Simulation summary

Q: What does GFN1-xTB (tight binding) give for a neutral single vacancy in Ir (27-atom cell, from the pure elements)?
A: The E_f is -0.49 eV.
Experiment gives Ir (Fm-3m) a vacancy formation energy of 1.97 eV.

Q: What does MACE-MPA-0 (machine-learned potential) give for the neutral O interstitial in rhombohedral YSc2AlN4 in R3m, no. 160 (32-atom cell, from the pure elements)?
A: The E_f is 0.74 eV.